We ran PET-MAD-S 1.6 (machine-learned potential) on Cd5PbSSe5 in R3 (on the lattice of Cd5HgSSe5) (remark: doubtful: a control may not isolate what it is meant to, or may not be quite as described; without LO-TO splitting) and found that its top zone-centre optical mode is 271 1/cm. We ran DFT (PBEsol) on Cl4GaIn2Na in P2/m (remark: doubtful) and found that its reciprocal of the direction-averaged inverse hole effective mass is 0.285 m₀. We ran rev-vdW-DF2 on RaSnCl5F in Cm (remark: doubtful: it includes the strain energy of another functional's geometry) and found that its excess enthalpy over a mechanical mixture of R-3 RaSnF6 and R-3 RaSnCl6 is 10.57 meV/atom. We ran r2SCAN+rVV10 on SSeTe2Zr2 in P3m1 and found that its volume per atom is 28 Å³ per atom. We ran MACE-MPA-0 (machine-learned potential) on Cu2MoNi in P4mm and found that its E_f is 0.1 eV per atom. When Cr3MoW2 in Amm2 is calculated with RPA@r2SCAN, the E_f is 0.1 eV per atom. We ran HISS on CrB-type ScSi in Cmcm (-2% uniaxial strain along [010]) (remark: without LO-TO splitting) and found that its top zone-centre optical mode is 419 1/cm. We ran r2SCAN meta-GGA on O3SiZn in Amm2 and found that its electron effective mass m* is 0.43 m₀. When Mo2Ta5 in I4/mmm is calculated with optB86b-vdW, the calculated VBM–CBM gap is 0.0 eV. When MnPt4Ta2V in Cmmm is calculated with rev-vdW-DF2, the magnetic moment is 0.3 μB per atom. When TlKCl2 in R-3m is calculated with DFT (PBEsol) (remark: without LO-TO splitting), the top zone-centre optical mode is 152 1/cm. We ran HSE06 hybrid DFT on BaPb2SrO4 in P4/mmm and found that its electron effective mass m* is 0.18 m₀.